Simulation summary

Crystal, Method, Remark, Result
junction between Ge and Al0.75Ga0.25As (substrate: GaAs(110)), HSE06 + SOC, this method failed a lab check: barrier for electrons, conduction band discontinuity ΔEc (positive if higher in Al0.75Ga0.25As) 0.151 eV
junction between MgS0.875Te0.125 and Cd0.625Mg0.375Se (substrate: InP(001)), HSE06 + SOC, -, conduction band discontinuity ΔEc (positive if higher in Cd0.625Mg0.375Se) -0.998 eV; valence band discontinuity ΔEv (positive if higher in MgS0.875Te0.125) -0.332 eV; computed band gap of MgS0.875Te0.125 3.386 eV; computed band gap of Cd0.625Mg0.375Se 2.056 eV
In0.25Al0.75N/In0.25Al0.625Ga0.125N on GaN(0001), HSE06 + SOC, -, conduction band discontinuity ΔEc (positive if higher in In0.25Al0.625Ga0.125N) -0.127 eV; computed band gap of In0.25Al0.75N 3.569 eV; computed band gap of In0.25Al0.625Ga0.125N 3.343 eV
junction between Al0.4375Ga0.5625Sb and In0.1875Al0.1875Ga0.625As0.125Sb0.875 (substrate: InP0.625Sb0.375(001)), HSE06 + SOC, -, conduction band discontinuity ΔEc (positive if higher in In0.1875Al0.1875Ga0.625As0.125Sb0.875) -0.384 eV; valence band discontinuity ΔEv (positive if higher in Al0.4375Ga0.5625Sb) -0.087 eV; computed band gap of Al0.4375Ga0.5625Sb 1.124 eV; computed band gap of In0.1875Al0.1875Ga0.625As0.125Sb0.875 0.652 eV
β-Al1.25In0.25Ga0.5O3/β-Al0.75Ga1.25O3 on β-Al0.75Ga1.25O3(010), a dielectric-dependent hybrid + SOC, -, conduction band discontinuity ΔEc (positive if higher in β-Al0.75Ga1.25O3) 0.068 eV; computed band gap of β-Al1.25In0.25Ga0.5O3 6.064 eV; computed band gap of β-Al0.75Ga1.25O3 5.973 eV
CdS0.5625Se0.4375/Cd0.8125Mg0.1875Se on GaSb(110), HSE06 + SOC, -, conduction band discontinuity ΔEc (positive if higher in Cd0.8125Mg0.1875Se) 0.230 eV; valence band discontinuity ΔEv (positive if higher in CdS0.5625Se0.4375) -0.072 eV; computed band gap of CdS0.5625Se0.4375 1.557 eV; computed band gap of Cd0.8125Mg0.1875Se 1.715 eV
MgS0.375Se0.625/ZnTe on InP(001), HSE06 + SOC, -, conduction band discontinuity ΔEc (positive if higher in ZnTe) 0.395 eV; valence band discontinuity ΔEv (positive if higher in MgS0.375Se0.625) -2.060 eV; computed band gap of MgS0.375Se0.625 3.686 eV; computed band gap of ZnTe 2.021 eV
junction between GaAs0.6875Sb0.3125 and In0.625Al0.375As (substrate: InP(001)), HSE06 + SOC, -, conduction band discontinuity ΔEc (positive if higher in In0.625Al0.375As) 0.034 eV; valence band discontinuity ΔEv (positive if higher in GaAs0.6875Sb0.3125) 0.486 eV; computed band gap of GaAs0.6875Sb0.3125 0.628 eV; computed band gap of In0.625Al0.375As 1.149 eV
junction between InP and In0.625Al0.375As0.75P0.25 (substrate: InP(001)), HSE06 + SOC, -, conduction band discontinuity ΔEc (positive if higher in In0.625Al0.375As0.75P0.25) 0.159 eV; valence band discontinuity ΔEv (positive if higher in InP) -0.174 eV; computed band gap of InP 1.384 eV; computed band gap of In0.625Al0.375As0.75P0.25 1.369 eV
junction between In0.1875Al0.8125Sb and Al0.6875Ga0.3125Sb (substrate: GaSb(001)), HSE06 + SOC, -, conduction band discontinuity ΔEc (positive if higher in Al0.6875Ga0.3125Sb) 0.031 eV; valence band discontinuity ΔEv (positive if higher in In0.1875Al0.8125Sb) -0.003 eV; computed band gap of In0.1875Al0.8125Sb 1.307 eV; computed band gap of Al0.6875Ga0.3125Sb 1.335 eV
In0.125Ga0.875As0.9375Sb0.0625/GaAs on GaAs(110), HSE06 + SOC, -, conduction band discontinuity ΔEc (positive if higher in GaAs) 0.117 eV; valence band discontinuity ΔEv (positive if higher in In0.125Ga0.875As0.9375Sb0.0625) 0.191 eV; computed band gap of In0.125Ga0.875As0.9375Sb0.0625 0.997 eV; computed band gap of GaAs 1.304 eV
junction between MgS0.8125Se0.1875 and Hg0.4375Zn0.5625S0.4375Se0.5625 (substrate: GaAs(001)), HSE06 + SOC, -, conduction band discontinuity ΔEc (positive if higher in Hg0.4375Zn0.5625S0.4375Se0.5625) -1.492 eV; valence band discontinuity ΔEv (positive if higher in MgS0.8125Se0.1875) -1.353 eV; computed band gap of MgS0.8125Se0.1875 4.106 eV; computed band gap of Hg0.4375Zn0.5625S0.4375Se0.5625 1.260 eV
junction between In0.0625Al0.875Ga0.0625As and In0.125Ga0.875P (substrate: GaAs(001)), HSE06 + SOC, -, conduction band discontinuity ΔEc (positive if higher in In0.125Ga0.875P) -0.039 eV; valence band discontinuity ΔEv (positive if higher in In0.0625Al0.875Ga0.0625As) -0.131 eV; computed band gap of In0.0625Al0.875Ga0.0625As 1.917 eV; computed band gap of In0.125Ga0.875P 1.747 eV
PbZrO3/Ba0.5Pb0.5Zr0.5Hf0.5O3 on PbZrO3(001), a dielectric-dependent hybrid + SOC, this method failed a lab check: barrier for electrons, conduction band discontinuity ΔEc (positive if higher in Ba0.5Pb0.5Zr0.5Hf0.5O3) 0.548 eV
junction between GaP and AlAs0.0625P0.9375 (substrate: GaP(001)), HSE06 + SOC, -, conduction band discontinuity ΔEc (positive if higher in AlAs0.0625P0.9375) -0.613 eV; valence band discontinuity ΔEv (positive if higher in GaP) 0.530 eV; computed band gap of GaP 2.218 eV; computed band gap of AlAs0.0625P0.9375 2.135 eV
In0.625Al0.375As/In0.6875Ga0.3125As on InP(001), HSE06 + SOC, -, conduction band discontinuity ΔEc (positive if higher in In0.6875Ga0.3125As) -0.461 eV; valence band discontinuity ΔEv (positive if higher in In0.625Al0.375As) -0.210 eV; computed band gap of In0.625Al0.375As 1.149 eV; computed band gap of In0.6875Ga0.3125As 0.477 eV